Simulation summary

| crystal | symmetry | case | method | remark | result |
|---|---|---|---|---|---|
| cubic TiC | Fm-3m, cubic | substitutional vanadium impurity at the titanium site, Δμ<sub>i</sub> ≤ 0 and vacancy E<sub>f</sub> ≥ 0 as the only bounds on the rich limits, no limits from other compounds | optB86b-vdW on r²SCAN geometries | not checked against measurements | heat of solution of bulk vanadium at the Ti-rich limit -0.35 eV; heat of solution of bulk vanadium at the C-rich limit -1.22 eV |
| single interstitial Pt atom in a-Ti<sub>42</sub>Si<sub>8</sub>N<sub>50</sub> | - | starting positions at the largest voids, after relaxation, mean over sites | r2SCAN meta-GGA | a learned potential made the glass | net Bader charge on Pt in the relaxed resting position -1.30 e; atoms-in-molecules (AIM) volume of Pt at its stable site 26.2 Å³; magnetic moment on Pt at its relaxed site 0 Bohr magnetons; shortest interatomic distance from Pt after relaxation 2.29 angstrom |
| interstitial H in amorphous In-Y-O with an In/Y atomic ratio of 5/1 | - | mean value over the sites | r2SCAN meta-GGA | a learned potential made the glass; not checked against measurements; leaves out levels buried in the valence band, so may be too shallow; some of its traps are shallow in r2SCAN, and may ionise in a larger cell | filled KS level relative to the conduction band edge, charge state -1, as a hydroxyl next to two trapped electrons -0.27 eV |
| missing oxygen atom in amorphous In-Sn oxide with an In-to-Sn atomic ratio of 1:1 | - | mean value over the sites | DD-PBE0 + transition-state theory with r²SCAN prefactors | a learned potential made the glass; not checked against measurements | log10 of the vacancy hop rate (s⁻¹), lowest-barrier hop, charge state +2, 100 °C 4.3; log10 of the vacancy hop rate (s⁻¹), lowest-barrier hop, charge state +2, 250 °C 6.8; log10 of the vacancy hop rate (s⁻¹), lowest-barrier hop, charge state +2, 400 °C 8.2 |
| amorphous Ga-Zn oxide (Ga:Zn = 1:5) | - | O atom (of a hydroxyl; neighbours Ga at 1.89 Å (which has 4 O), Zn at 2.10 Å (3 O), Zn at 2.44 Å (5 O); H at 0.995 Å; 1.0 Å from the defect) at an O vacancy holding two H (charge +2; as one H on metal and a hydroxyl; the missing O was bonded to 4 Zn; nearest metals Zn at 1.9 Å, Zn at 2.0 Å, Zn at 2.4 Å, Zn at 2.7 Å and Zn at 3.5 Å) | LAK ΔSCF on r²SCAN geometries | a learned potential made the glass; without the cell's charged background, about 0.2 eV higher per unit of positive charge | O 1s binding energy relative to the average for oxygen in the defect-free film 1.74 eV |
| complex of one oxygen vacancy and 2 hydrogen atoms near the a-Al<sub>2</sub>O<sub>3</sub>/a-SiO<sub>2</sub> interface | - | z = 0.5 Å into amorphous SiO<sub>2</sub>, with z = 0 at interface 1 | HSE06 hybrid DFT | one site in one model; the passivant doesn't stay bonded at the defect | net spin magnetic moment in charge state +4 0.00 Bohr magnetons |
| cubic Al<sub>8</sub>SbAs<sub>7</sub> | F-43m, cubic | substitutional sodium impurity at the aluminum site (NaAl), ordered alloy, 16e site, 4 As neighbours at a mean 2.48 Å | DD-RSH-CAM | - | zero-phonon line for electron capture in charge state -1 1.01 eV; lattice relaxation energy for electron capture by the -1 charge state 0.21 eV; average vibrational quantum for electron capture by a centre of charge -1 34 meV; lower limit of the Huang-Rhys parameter for electron capture at q = -1 6.3; classical CC-diagram barrier to nonradiative electron trapping by a defect of charge -1 0.75 eV; peak emission energy E<sub>em</sub> for electron capture at charge -1 (if radiative) 0.80 eV |
| OH-terminated amorphous SiO<sub>2</sub> (4.1 OH nm⁻²) | - | band of the rock of CH2 bonded to C and N (mixed with the rock of CH2 bonded to two C; bend of OH bonded to Si; the higher in wavenumber of 2 such; one mode per cell) at the reacting site after the step O-H* + SiMe3(NC4H8) → O-SiMe2(NC4H8)* + CH4, simulation cell of 1.5 nm² | rev-vdW-DF2 | such values missed their lab check in r2SCAN+rVV10; one small patch, and a learned potential made the glass; the product may have lower forms | harmonic frequency 1143 cm-1 |
| wurtzite ZnS with Cd on 41.7% of the cation sites | - | stress-free, one quasi-random Zn28Cd20S48 cell, single domain | DFT-LDA | not checked against measurements | d33 piezoelectric coefficient 4.3 pm/V; d31 piezoelectric coefficient -2.5 pm/V; d15 piezoelectric coefficient -6.6 pm/V; substrate-clamped piezoelectric response d33,f along c 2.37 pm/V |
| O vacancy with added 2 H near the interface of SiO2 on Si0.75Ge0.25(001) strained to Si | - | 0.3 Å deep in Si<sub>0.75</sub>Ge<sub>0.25</sub>, measured from interface 1 | HSE06 hybrid DFT | one site in one model; a metastable level; this method missed its lab check | trap energy E<sub>T</sub> − E<sub>V</sub> for the +2/+1 transition, with respect to the Si<sub>0.75</sub>Ge<sub>0.25</sub> valence band 0.33 eV |
| non-crystalline Ga-Zn oxide of metal composition Ga:Zn = 5:1 | - | Ga atom (bonded to 4 O; 2.84 Å from the defect) at an O vacancy holding one H (charge +1; as H on metal; the missing O was bonded to 2 Ga and 1 Zn; nearest metals Ga at 1.7 Å, Zn at 2.0 Å, Ga at 2.5 Å, Ga at 2.8 Å and Ga at 3.2 Å) | LAK on r²SCAN geometries | such values missed their lab check; a learned potential made the glass | ⁷¹Ga C_Q 24.9 MHz |
| V_O near the GeO<sub>2</sub>/Ge(001) interface | - | 5.1 Å into the amorphous GeO2 from interface 2, total charge 0, reaction: Ge-Ge + H2O → Ge-OH + H-Ge | r²SCAN+rVV10 | one path at one site in one model; may include a change elsewhere in the stack; not checked against measurements | energy change of the reaction (products minus reactants) -0.58 eV |
| Mg_Ni substitution at the Σ3 (111)[1-10] STGB in CsCl-type NiAl | - | with 1.76 solute atoms per square nanometre | DFT (PBEsol) | not checked against measurements | energy of segregation from the same kind of site in bulk NiAl to the most stable site (negative if bound) -0.33 eV |
| subsurface S_i at the Si-terminated hexagonal MoSi<sub>2</sub>(10-11) surface | - | 1.4 S nm⁻², minimum-energy site for 2.15 Å ≤ depth ≤ 4.3 Å | r²SCAN+rVV10 on rescaled rev-vdW-DF2 geometries | the same calculation in rev-vdW-DF2 missed its lab check on pure metals; metastable, as a structure with a displaced host atom lies over 1 eV lower | absorption energy (S referenced to gas-phase H<sub>2</sub>S − H<sub>2</sub>, negative = exothermic) 6.21 eV; E<sub>rel</sub> with respect to S_ads 7.81 eV |
| tin at the Σ11 [1-10](113) symmetrical tilt grain boundary in body-centered cubic molybdenum | - | replacing Mo, 1.01 solute atoms per nm² | r²SCAN + Landauer transport | this method missed its lab check on pure metals' clean boundaries; may not be converged; the boundary changed form in its last relaxation | solute-induced increase in specific grain boundary resistance 0.013 fΩ m²; specific resistance (resistance × area) 0.871 fΩ m²; R̄ 51.5 %; G/A (Landauer) 0.5913 ×10¹⁵ S/m² |
| one water molecule incorporated either molecularly or dissociatively (two OH) in amorphous GaZnO of composition Ga:Zn = 1:2 | - | Fermi level at the conduction band minimum, against water vapour | HSE06 (relaxed in HSE06) | a learned potential made the glass; not checked against measurements, and a related check on crystals missed; without dispersion | site-to-site standard deviation of the formation energy at void-adjacent sites for the dissociated form (two OH), q = 0 0.36 eV; σ(E<sub>f</sub>) over sites next to voids, molecular form, q = 0 0.27 eV |
| OH/H-terminated Ge(100)-(2×1) (one of each per dimer, all OH on the same side of the dimer row) | - | band of the torsion of CH3 bonded to C (mixed with the skeletal bend at N bonded to two C and Hf; skeletal bend at Hf bonded to three N and O; one mode per cell) at the reacting site after the step O-H* + Hf(NEtMe)4 → O-Hf(NEtMe)3* + HNEtMe, simulation cell of 1.3 nm² | rev-vdW-DF2 | not checked against measurements; the product may have lower forms | I<sub>IR</sub> per cell (E ⊥ surface) 7.1 km/mol |
| the gas-phase ligand exchange SiHCl3 + Si(CH3)3(N(CH3)2) → SiCl3N(CH3)2 + SiH(CH3)3 | - | - | r²SCAN-D4//ωB97X-D3(BJ) | not checked against measurements | ΔH‡(298 K) relative to separated reactants on the singlet surface 94.0 kJ mol⁻¹ |
| an O vacancy near the interface of amorphous SiO2 on monolayer MoS2 | - | 1.8 Å into the amorphous SiO2 from interface 1 | r²SCAN+rVV10 | one site in one model; shallow levels aren't counted; includes a wider rearrangement of the stack | equilibrium charge state at E<sub>F</sub> = E<sub>VBM</sub> of monolayer MoS<sub>2</sub> 2 e; lowest-energy charge state when the Fermi level is at the conduction band edge of the MoS<sub>2</sub> monolayer 0.00 e |
| clean W(110) surface | - | O atom (in C11H10Co2O5; bonded to C, and to 3 W of the surface) of the adsorbed product of the step CCTBA → CO* + C11H10Co2O5* (CCTBA dissociates at its Co-C bond), adsorbed at an areal density of 0.88/nm² | r²SCAN+rVV10 | the product may have lower forms | bond length d(O-C) 1.36 angstrom; length of the shortest bond from oxygen to surface tungsten 2.31 angstrom; largest O(adsorbate)–W(surface) bond distance 2.33 angstrom; height z (z = 0 at the top heavy atom of the adsorbate-free surface) 1.6 angstrom |
| amorphous In-Ga-Zn-O (In:Ga:Zn = 4:2:3) | - | O atom (neighbours Zn at 1.90 Å (which has 4 O), Zn at 1.95 Å (4 O), In at 2.20 Å (5 O), In at 2.32 Å (6 O); 2.52 Å from the defect) at an O vacancy with one H 3.4 Å away (charge -1; as H on metal; the missing O was bonded to 1 In, 1 Ga and 2 Zn; the metals nearest to the vacant site are In at 1.4 Å, In at 2.1 Å, In at 2.1 Å, Zn at 3.0 Å and Ga at 3.4 Å) | r2SCAN meta-GGA | not checked against measurements; a learned potential made the glass; metals trap two of the electrons, and in HSE06 such forms are almost never as stable as charge +1; without the cell's charged background, about 0.2 eV higher per unit of positive charge; with the core hole its sign may differ | initial-state contribution to the O 1s binding energy shift from the average over O atoms in the defect-free film -0.28 eV; initial-state O 1s core-level binding energy shift relative to the same atom in the defect-free structure -0.61 eV |
| non-crystalline In-Ga oxide of metal composition In:Ga = 1:1 | - | O atom (bonded to 2 In and 1 Ga; 2.74 Å from the defect) at an O vacancy with one H 4.3 Å away (charge -1; as H on metal; the missing O was bonded to 1 In and 2 Ga; the metals nearest to the vacant site are Ga at 1.6 Å, Ga at 1.7 Å, In at 1.8 Å, Ga at 2.7 Å and Ga at 4.2 Å) | HSE06 on r²SCAN geometries | such values missed their lab check; a learned potential made the glass; metals trap two of the electrons, and in HSE06 such forms are almost never as stable as charge +1 | ¹⁷O QCC (C_Q) 4.65 MHz |
| CN* on Rh(100) | - | A = 1.16 nm² | RPBE//rev-vdW-DF2 | - | coverage-dependent average formation energy per adsorbate, θ = 0.9 nm⁻², relative to CH<sub>4</sub>, NH<sub>3</sub> and H<sub>2</sub> in the gas phase 2.12 eV; coverage-dependent average formation energy per adsorbate, θ = 3.4 nm⁻², relative to CH<sub>4</sub>, NH<sub>3</sub> and H<sub>2</sub> in the gas phase 2.19 eV; coverage-dependent average formation energy per adsorbate, θ = 5.2 nm⁻², relative to CH<sub>4</sub>, NH<sub>3</sub> and H<sub>2</sub> in the gas phase 2.28 eV; coverage-dependent average formation energy per adsorbate, θ = 6.9 nm⁻², relative to CH<sub>4</sub>, NH<sub>3</sub> and H<sub>2</sub> in the gas phase 2.40 eV; coverage-dependent average formation energy per adsorbate, θ = 8.6 nm⁻², relative to CH<sub>4</sub>, NH<sub>3</sub> and H<sub>2</sub> in the gas phase 2.82 eV; coverage-dependent average formation energy per adsorbate, θ = 10.3 nm⁻², relative to CH<sub>4</sub>, NH<sub>3</sub> and H<sub>2</sub> in the gas phase 3.12 eV |
| SiH<sub>3</sub>SiHSiH<sub>3</sub>/CoSi<sub>2</sub>(111) (Si termination, PF<sub>3</sub> precoverage 1.8 nm⁻²) | - | A = 1.12 nm² | r²SCAN+rVV10//rev-vdW-DF2 | the same calculation in rev-vdW-DF2 missed its lab check on clean surfaces; an adsorbed state may be short-lived | formation energy referenced to gas-phase SiH<sub>4</sub> and H<sub>2</sub> -1.22 eV |
| trigonal Si<sub>3</sub>N<sub>4</sub> | P31c, trigonal | α-Si<sub>3</sub>N<sub>4</sub>-type, shear system (0001)[11-20], remaining stresses relaxed to zero | DFT (PBEsol) | the indices depend on the axes' setting, which may be turned 180° about c from the usual one | true stress in shear at 38.5% strain 41.5 GPa |
| complex formed between WOCl<sub>4</sub> and GeH<sub>3</sub> prior to the gas-phase abstraction yielding WOCl<sub>3</sub> and GeH<sub>3</sub>Cl | - | doublet state | ωB97M-V//ωB97X-D3(BJ) | not checked against measurements; strong spin-orbit coupling is left out | 298 K enthalpy referenced to the isolated reactants -22.3 kJ mol⁻¹ |
| amorphous form of Ga<sub>2</sub>O<sub>3</sub> | - | O atom (bonded to 3 Ga; 2.90 Å from the defect) at an O vacancy (charge +2; the missing O was bonded to 3 Ga; nearest metals Ga at 2.1 Å, Ga at 2.1 Å, Ga at 2.2 Å, Ga at 3.1 Å and Ga at 3.1 Å) | HSE06 on r²SCAN geometries | such values missed their lab check; a learned potential made the glass | ¹⁷O QCC (C_Q) 7.15 MHz |
| non-crystalline In-Ga oxide of metal composition In:Ga = 1:5 | - | Ga atom (bonded to 4 O and 1 H; to 5 O without the defect; 1.75 Å from the defect) at an O vacancy holding one H (charge -1; as H on metal; the missing O was bonded to 3 Ga; nearest metals Ga at 1.7 Å, Ga at 1.8 Å, Ga at 2.2 Å, In at 3.2 Å and Ga at 3.4 Å) | r2SCAN meta-GGA | not checked against measurements; a learned potential made the glass; metals trap two of the electrons, and in HSE06 such forms are almost never as stable as charge +1; without the cell's charged background, about 0.2 eV higher per unit of positive charge; with the core hole its sign may differ | initial-state contribution to the Ga 1s binding energy shift from the average over Ga atoms in the defect-free film -0.06 eV; initial-state Ga 1s core-level binding energy shift relative to the same atom in the defect-free structure -0.09 eV |
| amorphous In-Ga oxide (In:Ga = 1:2) | - | O atom (bonded to 1 In and 2 Ga; 2.80 Å from the defect) at an O vacancy (charge 0; the missing O was bonded to 2 In and 1 Ga; nearest metals Ga at 1.5 Å, In at 1.8 Å, In at 2.3 Å, Ga at 3.4 Å and Ga at 3.4 Å) | HSE06 on r²SCAN geometries | such values missed their lab check; a learned potential made the glass | ¹⁷O QCC (C_Q) 6.26 MHz |
| clean Cu(111) surface | - | band of the N-C stretch of C bonded to two C and N (mixed with the C-C stretch of CH bonded to two C; one mode per cell) at the reacting site after the step aniline → NHPh* + H* (aniline dissociates at a bond to H), simulation cell of 0.9 nm² | DFT (PBEsol) | such values missed their lab check in r2SCAN+rVV10; the product may have lower forms | harmonic frequency 1224 cm-1 |
| aqueous cleavage of the Hf-O bond of HfF<sub>3</sub>-OSi(OH)<sub>3</sub> (a cluster model of a silicate of Hf) by acid hydrolysis with H<sub>3</sub>O⁺ | - | reactants plus 3 explicit H2O, etchant conc. 1 M, hydrolysis route | PBE0-D3(BJ)/SMD//B3LYP-D4 | this method missed its lab check; B3LYP-D4 and ωB97M-V disagree, so the saddle may be misplaced; the metal has fewer neighbors than in many solids, so may react far more easily than its film; the metal may hold too few waters; ωB97M-V's barriers on metals are below measured ones; forms with a further bridge, which can be much lower, were left out | overall free-energy barrier ΔG‡ (25 °C, largest climb from the reactants or any earlier minimum) 31.0 kJ mol⁻¹; common logarithm of the transition-state theory (TST) rate per bond per second in 1 molar etchant at 25 °C 7.4 |
| NbSi2 | P6222 | free-standing 2.2 nm thick (0001) film, 10 atomic layers | RPBE on rescaled r²SCAN geometries | - | DOS at E<sub>F</sub> 0.590 states/(eV atom) |